We ran HSE06 on orthorhombic SrCa2In2Ge (Cmcm, no. 63) and found that its density of states within about 0.4 eV of the Fermi energy is 0.344 states/eV per atom.
We ran r²SCAN on BaLaNi2As2 (P-3m1) and found that its density of states within about 0.4 eV of the Fermi energy is 0.606 states/eV per atom.
When Mo on the Zr site (Mo_Zr) (8-fold site) in hexagonal Zr5Ge4 (P63/mcm, no. 193) (1 in 20) is calculated with r²SCAN, the density of states within about 0.4 eV of the Fermi energy is 0.399 states/eV per atom.
When triclinic MnVSn2Se8 (P-1, no. 2) is calculated with r2SCAN+rVV10 (remark: not the ground state), the density of states within about 0.4 eV of the Fermi energy is 0.410 states/eV per atom, the degree of spin polarisation around EF is 48.35 %, the Hill-averaged shear modulus GH is 16.93 GPa, the Hill Young's modulus EH is 44.09 GPa, the maximum local spin moment is 3.499 Bohr magnetons and the enthalpy of mixing ΔH_mix from the C2/m end members MnSnSe4 and VSnSe4 is 3.615 meV per atom.
We ran mBEEF on Ir on the Pt site (Ir_Pt) (site 3 of 3) in tetragonal V4Pt5Pd (P4/mmm, no. 123) (20% Ir) and found that its density of states within about 0.4 eV of the Fermi energy is 0.745 states/eV per atom.
We ran LDA on monoclinic ordered PdSe0.5S1.5 (P21, no. 4) and found that its density of states within about 0.4 eV of the Fermi energy is 0.233 states/eV per atom.
We ran r2SCAN+D4 on orthorhombic Sr5Cu3 (Fmmm, no. 69) and found that its density of states within about 0.4 eV of the Fermi energy is 0.665 states/eV per atom.
We ran r2SCAN+SOC on Y on the Pt site (Y_Pt) in hexagonal Pt3In2 (P63/mmc, no. 194) (1 in 24) and found that its density of states within about 0.4 eV of the Fermi energy is 0.287 states/eV per atom.
When a neutral Sc vacancy (V_Sc) in trigonal LaScNi2Ga2 (P-3m1, no. 164) (24-atom cell) is calculated with r²SCAN, the density of states within about 0.4 eV of the Fermi energy is 0.761 states/eV per atom.
When Hf on the Mo site (Hf_Mo) in tetragonal vanadyl molybdate (P4/n, no. 85) (1 in 4) is calculated with PBEsol, the density of states within about 0.4 eV of the Fermi energy is 0.217 states/eV per atom, the total magnetic moment per cell is 0.000 Bohr magnetons and the maximum local spin moment is 0.000 Bohr magnetons.
We ran HSE12s on tetragonal Sc3Co2Ga (P4/mmm, no. 123) and found that its density of states within about 0.4 eV of the Fermi energy is 0.410 states/eV per atom, its degree of spin polarisation around EF is 11.72 % and its maximum local spin moment is 1.803 Bohr magnetons.
When monoclinic ZrNi2Te3 (P21/m, no. 11) is calculated with BEEF-vdW, the density of states within about 0.4 eV of the Fermi energy is 0.889 states/eV per atom.
We ran HSE06 on Na on the Al site (Na_Al) in NiAs-type aluminum monophosphide (1 in 24) (remark: doubtful) and found that its density of states within about 0.4 eV of the Fermi energy is 0.200 states/eV per atom.
We ran r2SCAN-L on S on the Te site (S_Te) (next to 1 Ag and 3 Ga) in rhombohedral silver gallium ditelluride (R3m, no. 160) (1 in 14) and found that its density of states within about 0.4 eV of the Fermi energy is 0.282 states/eV per atom.
When a neutral In vacancy (V_In) in tetragonal Au2Zn2In (P4/mbm, no. 127) (30-atom cell) is calculated with r²SCAN, the density of states within about 0.4 eV of the Fermi energy is 0.284 states/eV per atom.
We ran PBEsol on Ag on the Sn site (Ag_Sn) (site 1 of 3) in monoclinic Sn5HgSe6 (C2/m, no. 12) (1 in 15) and found that its density of states within about 0.4 eV of the Fermi energy is 0.303 states/eV per atom.